Calculated properties

* monoclinic sodium hydrosulfide in P21/m, with the lattice vectors of NaHSe: DFT-LDA frequency of the lowest Γ-point optical mode (negative values denote imaginary frequencies) 75.51 cm^-1
* WFe2Ni in P4/mmm: EAM (force field) (remark: doubtful: it relaxed to a cell whose proportions differ from the given one's by over 8%) frequency of the lowest Γ-point optical mode (negative values denote imaginary frequencies) 106.1 cm^-1
* tetragonal FeIr2Mg3 in P4/mmm: MACE-MPA-0 (machine-learned potential) (remark: not the ground state) frequency of the lowest Γ-point optical mode (negative values denote imaginary frequencies) 77.26 cm^-1
* tetragonal Rh2ZnAl in P4/mmm: r2SCAN meta-GGA frequency of the lowest Γ-point optical mode (negative values denote imaginary frequencies) 140.5 cm^-1
* Sc2HfCu in P4/mmm, +0.5% uniaxial strain along [001]: BEEF-vdW frequency of the lowest Γ-point optical mode (negative values denote imaginary frequencies) 103.2 cm^-1
* Be2SnSiAs4 in I-4, +0.8% biaxial strain in the (110) plane: HISS frequency of the lowest Γ-point optical mode (negative values denote imaginary frequencies) 108.4 cm^-1
* orthorhombic molybdenum trisulfide in Imma: PET-MAD-S 1.6 (machine-learned potential) frequency of the lowest Γ-point optical mode (negative values denote imaginary frequencies) -56.74 cm^-1
* Ca2P2O7 in C2/m: HSE06 hybrid DFT frequency of the lowest Γ-point optical mode (negative values denote imaginary frequencies) 97.37 cm^-1
* ZrS2 in P63mc: rev-vdW-DF2 frequency of the lowest Γ-point optical mode (negative values denote imaginary frequencies) 22.91 cm^-1
* rhombohedral MnRu4Ga3 in R-3m, with the lattice vectors of MnCo4Ga3: DFT (PBEsol) frequency of the lowest Γ-point optical mode (negative values denote imaginary frequencies) 155.9 cm^-1
* orthorhombic ordered CuSn0.5Si0.5O3 in Pmm2, +1.5% [100]/[010] shear strain: PET-OMat-S (machine-learned potential) (remark: not the ground state) frequency of the lowest Γ-point optical mode (negative values denote imaginary frequencies) 26.06 cm^-1
* trigonal Pt2CuAl3 in P-3m1: r2SCAN meta-GGA frequency of the lowest Γ-point optical mode (negative values denote imaginary frequencies) 59.54 cm^-1